When an orthorhombic (Pca2_1) Hf0.5Zr0.5O2(001) ferroelectric capacitor with C-terminated TiC(111) electrodes at zero bias (8 cation planes thick, ordered alloy, rock-salt TiC strained to fit the film, single domain, polarization counted from cubic fluorite, at the interface that the polarization points toward) is calculated with r2SCAN+rVV10 (remark: not checked against measurements; an electrode reconstructed; an interface reacted; the film reconstructed here), the areal density of contacts from the film's Hf to the electrode's Ti is 10.1 per nm², the shortest length of contacts from the film's Hf to the electrode's Ti is 3.33 Å and the mean length of contacts from the film's Hf to the electrode's Ti is 3.58 Å.

When an orthorhombic (Pca2_1) Hf0.5Zr0.5O2(001) ferroelectric capacitor with Ti-terminated TiN(111) electrodes at zero bias (8 cation planes thick, ordered alloy, at +2% biaxial strain, rock-salt TiN strained to fit the film, abrupt single-domain model, polarization counted from cubic fluorite, at the interface that the polarization points toward) is calculated with r2SCAN+rVV10 (remark: not checked against measurements; the film reconstructed here), the areal density of contacts from the film's Hf to the electrode's Ti is 13.3 per nm², the shortest length of contacts from the film's Hf to the electrode's Ti is 2.91 Å and the mean length of contacts from the film's Hf to the electrode's Ti is 3.42 Å.